[HSE06] 4H-SiC (P63mc), interstitial He, in the lowest form on its migration path (remark: a rival form or path lies close; not checked against measurements): P_min (q = 0), lowest principal value of the elastic dipole tensor Pij (P > 0 for expansion) = 3.5 eV, median of the three elastic dipole tensor eigenvalues for the defect with charge 0 (positive when the crystal tends to expand) = 5.6 eV, largest principal value of the elastic dipole tensor in charge state 0 (positive for lattice expansion) = 5.6 eV
[DD-r²SCAN] InGaZnO₄ (P2/m, No. 10), point defect V_{In}, no cation disorder, lowest-energy defect geometry at each charge (remark: not checked against measurements): minimum principal component of the elastic dipole tensor, charge state -3, Fermi level at the valence band maximum (positive for expansion) = -0.4 eV, middle principal elastic dipole moment at charge -3, Fermi level at VBM (sign convention: positive expands the crystal) = 2.8 eV, highest elastic dipole principal value for the defect with charge -3, Fermi level at the top of the valence band (expansion positive) = 4.4 eV
[r2SCAN] diamond cubic Si, C_{Si}–V_{Si} pair, ground-state configuration along the migration path (remark: a rival form or path lies close; this method missed its lab check): P_min (q = 0), lowest principal value of the elastic dipole tensor Pij (P > 0 for expansion) = -30.9 eV, median of the three elastic dipole tensor eigenvalues for the defect with charge 0 (positive when the crystal tends to expand) = -16.2 eV, largest principal value of the elastic dipole tensor in charge state 0 (positive for lattice expansion) = -4.6 eV
[DD-r²SCAN] wurtzite AlN, Nᵢ–Nᵢ pair, most stable geometry for each charge state (remark: not checked against measurements): P_min (q = 0), lowest principal value of the elastic dipole tensor Pij (P > 0 for expansion) = 16.4 eV, median of the three elastic dipole tensor eigenvalues for the defect with charge 0 (positive when the crystal tends to expand) = 20.1 eV, largest principal value of the elastic dipole tensor in charge state 0 (positive for lattice expansion) = 36.7 eV
[DD-r²SCAN] α-Al2O3 (R-3c), interstitial Mo, in its lowest form at each charge (remark: the supercell may bias an open shell's anisotropy; not checked against measurements): minimum principal component of the elastic dipole tensor, charge state +1, Fermi level at the valence band maximum (positive for expansion) = 25.0 eV, middle principal elastic dipole moment at charge +1, Fermi level at VBM (sign convention: positive expands the crystal) = 27.4 eV, highest elastic dipole principal value for the defect with charge +1, Fermi level at the top of the valence band (expansion positive) = 37.9 eV
[HSE06] monoclinic HfO2 (P21/c), C on O's site next to N on O's site, in its lowest form at each charge (remark: the supercell may bias an open shell's anisotropy; not checked against measurements): minimum principal component of the elastic dipole tensor, charge state +2, Fermi level at the valence band maximum (positive for expansion) = 1.2 eV, middle principal elastic dipole moment at charge +2, Fermi level at VBM (sign convention: positive expands the crystal) = 2.4 eV, highest elastic dipole principal value for the defect with charge +2, Fermi level at the top of the valence band (expansion positive) = 7.6 eV
[DD-r²SCAN] low quartz (SiO₂), B_{Si}–C_{Si} pair, most stable geometry for each charge state (remark: the pair may not be bound; not checked against measurements): minimum principal component of the elastic dipole tensor, charge state -1, Fermi level at the valence band maximum (positive for expansion) = -13.2 eV, middle principal elastic dipole moment at charge -1, Fermi level at VBM (sign convention: positive expands the crystal) = -12.5 eV, highest elastic dipole principal value for the defect with charge -1, Fermi level at the top of the valence band (expansion positive) = -6.6 eV
[HSEsol] m-ZrO₂, point defect S_{O}, most stable geometry for each charge state (remark: not checked against measurements): minimum principal component of the elastic dipole tensor, charge state +2, Fermi level at the valence band maximum (positive for expansion) = 2.6 eV, middle principal elastic dipole moment at charge +2, Fermi level at VBM (sign convention: positive expands the crystal) = 9.3 eV, highest elastic dipole principal value for the defect with charge +2, Fermi level at the top of the valence band (expansion positive) = 17.2 eV
[HSE06] boron nitride (BN) (F-43m, cubic), Cu incorporated on the B sublattice, in its lowest form at each charge (remark: not checked against measurements): minimum principal component of the elastic dipole tensor, charge state -1, Fermi level at the valence band maximum (positive for expansion) = 18.8 eV, middle principal elastic dipole moment at charge -1, Fermi level at VBM (sign convention: positive expands the crystal) = 26.3 eV, highest elastic dipole principal value for the defect with charge -1, Fermi level at the top of the valence band (expansion positive) = 26.3 eV
[r2SCAN] monoclinic Ga₂O₃, Hᵢ–Oᵢ pair, most stable geometry for each charge state (remark: not checked against measurements): minimum principal component of the elastic dipole tensor, charge state +1, Fermi level at the valence band maximum (positive for expansion) = 7.7 eV, middle principal elastic dipole moment at charge +1, Fermi level at VBM (sign convention: positive expands the crystal) = 11.0 eV, highest elastic dipole principal value for the defect with charge +1, Fermi level at the top of the valence band (expansion positive) = 19.1 eV
[r2SCAN] wurtzite GaN (P63mc), Pt on Ga's site, in its lowest form at each charge (remark: not checked against measurements): minimum principal component of the elastic dipole tensor, charge state -1, Fermi level at the valence band maximum (positive for expansion) = 4.2 eV, middle principal elastic dipole moment at charge -1, Fermi level at VBM (sign convention: positive expands the crystal) = 4.2 eV, highest elastic dipole principal value for the defect with charge -1, Fermi level at the top of the valence band (expansion positive) = 15.4 eV
[r2SCAN] beta-Si₃N₄, Si_{N}–Oᵢ pair, most stable geometry for each charge state (remark: not checked against measurements): minimum principal component of the elastic dipole tensor, charge state -3, Fermi level at the valence band maximum (positive for expansion) = -2.3 eV, middle principal elastic dipole moment at charge -3, Fermi level at VBM (sign convention: positive expands the crystal) = 25.4 eV, highest elastic dipole principal value for the defect with charge -3, Fermi level at the top of the valence band (expansion positive) = 29.5 eV